DFT results

According to r2SCAN-D4//ωB97X-D3(BJ), the gas-phase ligand exchange Ti(CH3)Cl3 + Al(N(CH3)2)3 → Ti(N(CH3)2)Cl3 + Al(N(CH3)2)2(CH3) (remark: not checked against measurements) has a H(TS) − H(separated reactants) at 298 K on the singlet (S = 0) surface of -10.9 kJ/mol. At the ωB97M-V//ωB97X-D3(BJ) level, the gas-phase protolysis Al(CH3)ClI + HI → AlClI2 + CH4 (remark: this method missed its lab check on activation energies) shows a H(TS) − H(separated reactants) at 298 K on the singlet (S = 0) surface of 28.0 kJ/mol.